DFT results

HSE12 predicts that Cs2SrZnBi2 [P-4m2] (remark: without LO-TO splitting) has a maximum zone-center phonon frequency (no LO-TO splitting) of 147 cm⁻¹.
DFT (PBEsol) gives PbGe2Te3 [Cm] (+2% biaxial strain in the (001) plane, other dimensions held) (remark: without LO-TO splitting) a maximum zone-center phonon frequency (no LO-TO splitting) of 137 cm⁻¹.
HISS predicts that Al2In2BiAsSb2 [#42] has an electron band mass of 0.07 m₀.
DFT (PBEsol) gives BaMoO4 [P21/m] a polarization-averaged long-wavelength refractive index of 1.891.